Ge3Si3N8 (Pm), under biaxial strain of -1% in the (100) plane; GGA-PBEsol; theoretical energy gap 3.4 eV
zirconium lithium aluminum carbide (Zr4LiAlC2) (P-6m2); PET-OMat-S (machine-learned potential); E_form -0.5 eV per atom
Pm (Fm-3m); MACE-MPA-0 (machine-learned potential); shear modulus (VRH average) 21.61 GPa; polycrystalline Young's modulus (Hill) 53.08 GPa; elastic stiffness c11 50.43 GPa; elastic stiffness c12 23.58 GPa; elastic stiffness c44 29.74 GPa; Hill-averaged Poisson ratio 0.228
CoAl2 intermetallic (Cmmm); GGA-PBE; average volume per atom 13 Å³ per atom